Computed values

At the r2SCAN+rVV10 level, monoclinic (P21/c) Hf0.5Zr0.5O2 with Ga on 3.12% of the cation sites and P on 3.12% of the cation sites (stress-free, one quasi-random Hf15Zr15GaPO64 cell) (remark: not checked against measurements) shows a pseudocubic lattice parameter, shortest axis of 5.125 Å, a bpc (apc ≤ bpc ≤ cpc) of 5.145 Å and a largest pseudocubic lattice parameter of 5.344 Å.